Calculated properties

[r2SCAN+rVV10] CdI2 on Bi2Te3: adhesion energy = 10.9 meV/Å^2, vertical distance between the layers = 3.74 Å, interface dipole = -0.0725 eV
[r2SCAN+rVV10] TeO2 on GaGeTe: adhesion energy = 13.6 meV/Å^2, vertical distance between the layers = 3.35 Å, interface dipole = -0.0255 eV
[r2SCAN+rVV10] PbO/phosphorene heterobilayer: adhesion energy = 14.8 meV/Å^2, vertical distance between the layers = 3.58 Å, interface dipole = -0.305 eV
[r2SCAN+rVV10] MgCl₂/ZrNI heterobilayer: adhesion energy = 11.1 meV/Å^2, vertical distance between the layers = 3.62 Å, interface dipole = -0.0618 eV
[r2SCAN+rVV10] BiOCl/WSeTe heterobilayer (remark: unreliable, as it has next to no gap): adhesion energy = 14.0 meV/Å^2, vertical distance between the layers = 3.59 Å, interface dipole = -0.0211 eV
[r2SCAN+rVV10] LaOCl/ZrNBr heterobilayer: adhesion energy = 11.7 meV/Å^2, vertical distance between the layers = 3.38 Å, interface dipole = -0.00795 eV
[r2SCAN+rVV10] GeH/ZrNCl heterobilayer: adhesion energy = 8.07 meV/Å^2, vertical distance between the layers = 2.65 Å, interface dipole = 0.0428 eV
[r2SCAN+rVV10] MoₓW₁₋ₓTe₂ (x = 0.25)/In2Se3-oct heterobilayer (remark: unreliable, as it has next to no gap): adhesion energy = 15.7 meV/Å^2, vertical distance between the layers = 3.64 Å, interface dipole = -0.336 eV
[r2SCAN+rVV10] CH/PtS₂ heterobilayer: adhesion energy = 13.9 meV/Å^2, vertical distance between the layers = 2.70 Å, interface dipole = -0.128 eV
[r2SCAN+rVV10] ZrSeS/PdSe₂ heterobilayer: adhesion energy = 13.9 meV/Å^2, vertical distance between the layers = 3.23 Å, interface dipole = 0.100 eV
[r2SCAN+rVV10] In2Se3-tet/ZrS₃ heterobilayer: adhesion energy = 13.8 meV/Å^2, vertical distance between the layers = 3.44 Å, interface dipole = 0.00427 eV
[r2SCAN+rVV10] WS2 on SnSb2Te4: adhesion energy = 15.9 meV/Å^2, vertical distance between the layers = 3.51 Å, interface dipole = 0.0650 eV
[r2SCAN+rVV10] HfNI/In2Se3-tet heterobilayer: adhesion energy = 13.5 meV/Å^2, vertical distance between the layers = 3.67 Å, interface dipole = -0.0740 eV
[r2SCAN+rVV10] HfSSe/InSe heterobilayer: adhesion energy = 12.8 meV/Å^2, vertical distance between the layers = 3.48 Å, interface dipole = 0.0443 eV
[r2SCAN+rVV10] CdPSe₃/WTeSe heterobilayer: adhesion energy = 15.3 meV/Å^2, vertical distance between the layers = 3.53 Å, interface dipole = -0.0448 eV
[r2SCAN+rVV10] WTeS/WS₂ heterobilayer: adhesion energy = 17.9 meV/Å^2, vertical distance between the layers = 3.37 Å, interface dipole = 0.0250 eV
[r2SCAN+rVV10] GaS/WSe₂ heterobilayer: adhesion energy = 14.9 meV/Å^2, vertical distance between the layers = 3.52 Å, interface dipole = -0.0198 eV
[r2SCAN+rVV10] PtSeTe/PtTeS heterobilayer (remark: unreliable, as it has next to no gap): adhesion energy = 16.2 meV/Å^2, vertical distance between the layers = 3.41 Å, interface dipole = -0.560 eV
[r2SCAN+rVV10] ZrSeS on WS2: adhesion energy = 15.6 meV/Å^2, vertical distance between the layers = 3.36 Å, interface dipole = 0.0690 eV
[r2SCAN+rVV10] WSeS/In2Se3-tet heterobilayer: adhesion energy = 14.7 meV/Å^2, vertical distance between the layers = 3.45 Å, interface dipole = 0.0206 eV
[r2SCAN+rVV10] LaOBr on Bi2Se3: adhesion energy = 11.1 meV/Å^2, vertical distance between the layers = 3.43 Å, interface dipole = -0.0876 eV
[r2SCAN+rVV10] MoSe₂/WSSe heterobilayer: adhesion energy = 17.6 meV/Å^2, vertical distance between the layers = 3.54 Å, interface dipole = 0.0300 eV
[r2SCAN+rVV10] GaS/Bi₂Te₂Se heterobilayer: adhesion energy = 12.9 meV/Å^2, vertical distance between the layers = 3.52 Å, interface dipole = -0.0368 eV
[r2SCAN+rVV10] WSTe/MoₓW₁₋ₓSe₂ (x = 0.75) heterobilayer: adhesion energy = 18.3 meV/Å^2, vertical distance between the layers = 3.73 Å, interface dipole = -0.133 eV